Within optB88-vdW, the (100) face of In5P3As2 [C2, No. 5] (thickness t = 4.7 Å) (remark: doubtful: it includes the strain energy of another functional's geometry) is found to have a specific surface energy of 0.91 J m⁻².
The (100) surface of AuIn3 [Pmmn] (10.4 Å film) was studied in TM (remark: doubtful: it includes the strain energy of another functional's geometry), where its specific surface energy equals 0.78 J m⁻².
Within HSE06, the (010) face of SrRh2B2 [Fddd, No. 70] (thickness t = 4.7 Å) (remark: doubtful: it includes the strain energy of another functional's geometry) is found to have a specific surface energy of 1.52 J m⁻².
Within HSE06, the (11-20) surface of CdS [R3m] (4.1 Å film) is found to have a specific surface energy of 0.32 J m⁻².
The (110) face of thallium hexafluorogermanate (Tl2GeF6) [Fm-3m, No. 225] (thickness t = 6.0 Å) was studied in PBEsol, where its specific surface energy equals 0.11 J m⁻².
Within EAM (force field), the (110) surface of Co4PtNi4 [I4/mmm] (15.9 Å film) is found to have a specific surface energy of 2.05 J m⁻².
Within PBEsol, the (100) surface of Ba3Pd7In2 [C2/m] (14.0 Å film) is found to have a specific surface energy of 0.96 J m⁻².
The (010) surface of LaYCo2 [Amm2] (4.0 Å film) was studied in PET-OMat-S (machine-learned potential), where its specific surface energy equals 0.92 J m⁻².
The (11-20) surface of Nb4GeC2Sb [P-6m2] (4.9 Å film) was studied in PBEsol, where its specific surface energy equals 2.25 J m⁻².
Within PBEsol, the (11-20) face of CaZnAsH [R-3m, No. 166] (thickness t = 8.2 Å) is found to have a specific surface energy of 0.73 J m⁻².
Within PBEsol, the (010) face of MoRu3Ni2 [Amm2, No. 38] (thickness t = 6.7 Å) is found to have a specific surface energy of 3.16 J m⁻².
The (001) face of pyrite-type zinc peroxide (thickness t = 4.9 Å) was studied in MACE-MPA-0 (machine-learned potential), where its specific surface energy equals 0.48 J m⁻².